First-principles data

| Compound | Space group | Case | Method | Remark | Result | expt. |
|---|---|---|---|---|---|---|
| GaAs | P4₂/mnm, #136 | - | GW (G0W0 from HSE06) | - | calculated band gap 1.43 eV | GaAs (phase not stated): band gap = 1.43 eV (low-temperature grown) |
| Ti₂Pt₂Se₅Te₃ | P3m1, #156 | neutral tellurium self-interstitial, 36-atom cell, from the pure elements | rVV10 | - | formation energy 1.69 eV | - |
| SrSb₂ | P2₁/m, #11 | (010) face, 10.8 Å film | DFT-r2SCAN | - | density of states within about 0.2 eV of the Fermi level 0.679 states/eV per atom | - |
| SrAu₂Ag₂ | I4/mmm, #139 | - | DFT-PBEsol | without LO-TO splitting | highest zone-center phonon 146 cm-1 | - |
| Ag2GaAl6 | C2/m | neutral C interstitial, 27-atom cell, from the pure elements | DFT (LDA) | doubtful: it includes the strain energy of another functional's geometry | formation energy 1.38 eV | - |
| YNiAl₃ | Pnma, #62 | (010) face, 4.0 Å film | rev-vdW-DF2 | - | work function 3.97 eV | - |
| Ti3Pd4In2 | P-3m1 | - | PBEsol+SOC | - | density of states within about 0.2 eV of the Fermi level 0.851 states/eV per atom; largest spin moment on one atom 0.305 μB; largest orbital moment on one atom, in size 0.002 μB | - |
| cinnabar-type HgO | - | manganese substituting for mercury, 1 in 12 | r2SCAN+rVV10 | doubtful: the moment doesn't fit the electron count, so bands are partly filled on this k-mesh | calculated widest gap near the Fermi level 0.624 eV; calculated gap between filled and empty levels 0.000 eV | undoped HgO (montroydite, Pnma): band gap = 1.9 eV |
| BaSrCa₂Zn₂N₄ | Amm2, #38 | - | DFT-HSE06 | - | mean distance from Ba to its 5 nearest neighbours 2.694 Å | - |
| TiSn₂ | Fddd, #70 | (010) face, 7.3 Å film | HSEsol | doubtful: it includes the strain energy of another functional's geometry | surface energy 1.14 J/m2 | - |
| SnTeS₄ | Pmn2₁, #31 | - | r2SCAN+D3(BJ) | - | lattice constant a 3.723 Å; lattice constant b 6.476 Å; lattice constant c 11.90 Å; density 4.335 g/cm³; mean distance to the nearest neighbour 2.594 Å; mean spacing of the layers 5.950 Å | - |
| SrCuF₄ | I4/mcm, #140 | - | DFT-HSE06 | - | calculated gap between filled and empty levels 5.275 eV; largest spin moment on one atom 0.824 μB | - |